Calculations on interstitial H atom at an intrinsic stacking fault (ISF) on (111) in cubic silicon carbide (space group F-43m) (charge state +1, relative to its most stable bulk site on the lower-energy side of the polar fault) with r2SCAN (VASP) (remark: not checked against measurements; uncertain by about 0.01 eV from the potential step across the fault) yield a site energy at 0.5 Å from the fault center toward the anion face, next to 1 C of 0.150 eV, a site energy at 1.9 Å from the fault center toward the anion face, next to 1 C of 0.382 eV, a relative energy of the site coordinated by 1 C, 2.1 Å from the fault centre towards the cation-terminated face of 0.031 eV, a site energy at 3.4 Å from the fault center toward the anion face, next to 1 C of 0.243 eV, a relative energy of the site coordinated by 1 C, 4.0 Å from the fault centre towards the cation-terminated face of -0.015 eV and a site energy at 6.0 Å from the fault center toward the anion face, next to 1 C of 0.246 eV.